Simulation summary

1. Ba3CaS4 (space group Cmmm): PET-OMAD-S (machine-learned potential) (remark: without LO-TO splitting) ω_max(Γ) 247 1/cm
2. Ba2SrZn (space group #99): PET-OMAD-S (machine-learned potential) (remark: without LO-TO splitting) ω_max(Γ) 104 1/cm
3. CdSc2ZrO (space group P4/mmm): DFT-r2SCAN (remark: without LO-TO splitting) ω_max(Γ) 480 1/cm
4. Mg2Cu2Al (space group Immm): EAM (force field) (remark: without LO-TO splitting) ω_max(Γ) 303 1/cm
5. Ba4Hg (space group #87): DFT-HSE06 (remark: without LO-TO splitting) ω_max(Γ) 84 1/cm
6. Cu2Sb-type MnAlGe (space group #129): PET-OMat-S (machine-learned potential) (remark: without LO-TO splitting) ω_max(Γ) 328 1/cm
7. Sc3Al2N5 (space group R-3m), +1% biaxial strain in the (0001) plane: CHGNet 0.3.0+D3(BJ) (machine-learned potential) (remark: without LO-TO splitting) ω_max(Γ) 714 1/cm
8. CsK3Zn2Se4 (space group Cm): DFT-PBEsol (remark: without LO-TO splitting) ω_max(Γ) 222 1/cm